Calculated properties

manganese platinum sulfide (Mn$_3$PtS$_6$) in C2/m was studied in DFT (r2SCAN), where its mass density equals 4.89 g/cc, its decomposition energy ΔE$_d$ (compound minus competing phases) equals 79 meV atom⁻¹, its E$_{coh}$ per atom equals 4.05 eV atom⁻¹ and its DOS at the Fermi level equals 0.31 per eV per atom.